Calculated properties

At the vdW-DF3-opt2 level, tetragonal ordered W0.625Mo0.375 (space group No. 123) (remark: doubtful) shows a DOS near EF (about ±0.2 eV) of 0.485 states/eV per atom. At the DFT-r2SCAN level, monoclinic RuZr5 (space group No. 12) shows an enthalpy of formation of -0.21 eV atom⁻¹. At the vdW-DF2 level, a (100)-oriented monoclinic AlVO3 surface (space group No. 11) (film thickness 9.8 Å) (remark: not the ground state) shows an electron affinity of 4.67 eV. According to HSE03, a (11-20)-oriented trigonal CuLiNaF6 surface (space group No. 149) (film thickness 5.0 Å) has a calculated electronic band gap of 3.66 eV. At the rev-vdW-DF2 level, Zr substituting for Mg (Zr_Mg) in AlB2-type MgB2 (space group No. 191) (substituted fraction x = 1/24) shows a DOS near EF (about ±0.4 eV) of 0.211 states/eV per atom. At the DFT-PBEsol level, a (110)-oriented tetragonal Nb3Ti4 surface (space group No. 139) (film thickness 4.6 Å) shows a γ_surf of 2.04 J m-2. According to HSE12s, a thin (10-10)-oriented layer of ordered TaW4.5Mo0.5 (~8 Å thick ({211} of the parent cubic lattice), outermost W replaced by Co) (remark: doubtful) has an electron work function of 4.10 eV. At the AM05 level, a thin (11-20)-oriented layer of CuCo3 (~7 Å thick ({110} of the parent cubic lattice), outermost Cu replaced by Pt) shows a magnetic moment of 1.29 μB/atom.